PBE+D3(BJ) predicts that GaAl3As4 [Cc, #9] (remark: doubtful: it includes the strain energy of another functional's geometry) has an E_f of -0.39 eV atom⁻¹.
PBE gives Nb2AsN [Pc, #7] an E_f of -0.54 eV atom⁻¹.